Computed values

r2SCAN meta-GGA predicts that Zr migration by the vacancy mechanism in Ti2N (P42/mnm) (on Ti's site, paired with a vacancy of Ti) (remark: not checked against measurements) has a solute–vacancy binding energy (positive = attractive) of 0.18 eV.
optB86b-vdW on r2SCAN geometries gives vacancy-mediated migration of Ca in Ni2Al3 (#164) (on the Ni sublattice, in a pair with one Ni vacancy) (remark: not checked against measurements; the host rearranges differently round the pair and the lone vacancy; in the lowest pair an atom of Al has filled the Ni vacancy and left its own site empty) a solute–vacancy binding energy (positive = attractive) of 2.40 eV.
optB86b-vdW on r2SCAN geometries gives vacancy-mediated migration of Mo in ZrC (#225) (on the Zr sublattice, in a pair with one Zr vacancy) (remark: not checked against measurements) a solute–vacancy binding energy (positive = attractive) of 0.79 eV.
RPBE on r2SCAN geometries gives Ta migration by the vacancy mechanism in IrSi (Pnma) (on Ir's site, paired with a vacancy of Ir, axes b < a < c) (remark: not checked against measurements) a solute–vacancy binding energy (positive = attractive) of 0.15 eV.
optB86b-vdW on r2SCAN geometries gives vacancy-mediated migration of Bi in WSi2 (#139) (on the Si sublattice, in a pair with one Si vacancy) (remark: not checked against measurements; may not be converged with the cell's size) a solute–vacancy binding energy (positive = attractive) of 1.22 eV.
RPBE on r2SCAN geometries gives Ni migration by the vacancy mechanism in MoC (P-6m2) (on Mo's site, paired with a vacancy of Mo) (remark: not checked against measurements) a solute–vacancy binding energy (positive = attractive) of 0.42 eV.
RPBE on r2SCAN geometries predicts that vacancy-mediated migration of Nb in MoSi2 (#139) (on the Mo sublattice, in a pair with one Mo vacancy) (remark: not checked against measurements; may not be converged with the cell's size; a structure wasn't relaxed in its final electronic state) has a solute–vacancy binding energy (positive = attractive) of 0.03 eV.
r2SCAN meta-GGA gives vacancy-mediated migration of Ag in ScAl (#221) (on the Sc sublattice, in a pair with one Sc vacancy) (remark: not checked against measurements) a solute–vacancy binding energy (positive = attractive) of 0.10 eV.